First-principles data

compound  space group  system  functional  remark  result
ordered Hg0.6Zn0.4S  I-4m2, tetragonal  uniaxially strained by +0.5% along [001]  PET-OMat-S (machine-learned potential)  -  ΔE vs. the undeformed cell 0.067 meV atom⁻¹; uniaxial stress (tension positive) 0.179 GPa
Fe5Co2Pt2Ni  P4mm, tetragonal  under biaxial strain of +2.4% in the (100) plane, other dimensions fixed  SevenNet-l3i5 (machine-learned potential)  -  ΔE vs. the undeformed cell 9.674 meV atom⁻¹; avg. in-plane stress (+ = tension) 5.280 GPa
HfSiSe  P4/nmm, tetragonal  under biaxial strain of +2% in the (100) plane, other dimensions fixed  r2SCAN  -  ΔE vs. the undeformed cell 10.07 meV atom⁻¹; avg. in-plane stress (+ = tension) 4.315 GPa
Zr5Al3  I4/mcm, tetragonal  uniaxially strained by -2.25% along [001]  r2SCAN  -  ΔE vs. the undeformed cell 5.309 meV atom⁻¹; uniaxial stress (tension positive) -3.572 GPa
Ba6SnO8  Fm-3m  +3% biaxial strain in the (001) plane  HSE06  doubtful: two programs disagree under PBEsol  ΔE vs. the undeformed cell 14.73 meV atom⁻¹
NaScAs2O7  C2  -1% biaxial strain in the (001) plane  r2SCAN  -  ΔE vs. the undeformed cell 1.241 meV atom⁻¹; avg. in-plane stress (+ = tension) -1.327 GPa
Fe3CoPt2  P2/m, monoclinic  (010) in-plane biaxial strain of -2.4%  PET-OMat-S (machine-learned potential)  -  ΔE vs. the undeformed cell 15.82 meV atom⁻¹; avg. in-plane stress (+ = tension) -8.012 GPa
AuCoO2  P6_3/mmc, hexagonal  uniaxially strained by -1.5% along [0001]  MS-PBEl  -  ΔE vs. the undeformed cell 2.853 meV atom⁻¹; uniaxial stress (tension positive) -5.440 GPa
inverse perovskite Ca3SnO  -  (110) in-plane biaxial strain of +0.75%  PBEsol  -  ΔE vs. the undeformed cell 0.901 meV atom⁻¹; avg. in-plane stress (+ = tension) 1.031 GPa
CdZn3O4  P-4m2  -2.25% biaxial strain in the (001) plane  PBEsol  -  ΔE vs. the undeformed cell 3.580 meV atom⁻¹; avg. in-plane stress (+ = tension) -1.992 GPa
In2B3N4As  Imm2, orthorhombic  (001) in-plane biaxial strain of +4.5%  rev-vdW-DF2  -  ΔE vs. the undeformed cell 43.51 meV atom⁻¹; avg. in-plane stress (+ = tension) 12.59 GPa
chalcopyrite ZnGeP2  I-42d  +1% uniaxial strain along [110]  PBEsol  -  ΔE vs. the undeformed cell 0.744 meV atom⁻¹; uniaxial stress (tension positive) 1.288 GPa